Simulation summary

ZnCsSb2 [P21/c], temperature: 300
functional: Boltzmann equation in PET-MAD, on a structure that the potential relaxed and DFT didn't
Tr(κL)/3 at 300 K (BTE, ML interatomic potential): 0.33 W/mK
maximum directional lattice thermal conductivity κ_lat at T = 300 K (BTE with MLIP force constants): 0.43 W/mK
lattice contribution to the thermal conductivity at 300 K, minimized over direction (Boltzmann equation, ML interatomic potential): 0.19 W/mK
ratio of maximum to minimum directional lattice thermal conductivity at 300 K from the Boltzmann transport equation with a machine learning interatomic potential: 2.21
average isotopically pure lattice thermal conductivity at 300 K (BTE, machine-learning potential): 0.33 W/mK
avg. phonon linewidth/frequency (300 K, BTE, ML potential): 4.1 %

Pb2Pt3O8 [R-3m], temperature: 300
functional: Boltzmann equation in PET-MAD, on a structure that the potential relaxed and DFT didn't
Tr(κL)/3 at 300 K (BTE, ML interatomic potential): 7.20 W/mK
maximum directional lattice thermal conductivity κ_lat at T = 300 K (BTE with MLIP force constants): 9.55 W/mK
lattice contribution to the thermal conductivity at 300 K, minimized over direction (Boltzmann equation, ML interatomic potential): 2.50 W/mK
ratio of maximum to minimum directional lattice thermal conductivity at 300 K from the Boltzmann transport equation with a machine learning interatomic potential: 3.82
average isotopically pure lattice thermal conductivity at 300 K (BTE, machine-learning potential): 7.23 W/mK
avg. phonon linewidth/frequency (300 K, BTE, ML potential): 1.2 %